First-principles data

## orthorhombic Ge1 O8 Ti2 Zr1 (Pmmm)
r2SCAN results
remark: doubtful: the cell and its end members may not have kept one structure
alloy formation enthalpy from the Pmmm parent compounds Zr$_3$GeO$_8$ and Ti$_3$GeO$_8$: 41.08 meV atom⁻¹